Simulation summary

When As on Ga's site next to interstitial H in zinc-blende GaAs (space group F-43m) (charge 0, spin 1/2, about C3v symmetry, nucleus: As with 3 Ga at 2.45 to 2.46 Å and 1 As at 2.52 Å, with the most spin, mean of 3 alike) is calculated with PBEsol on HSE06 geometries (remark: this charge is never the stable one), the ⁷⁵As nuclear quadrupole coupling constant is 89.6 MHz and the Voronoi atomic spin population ρ is 0.148 electrons.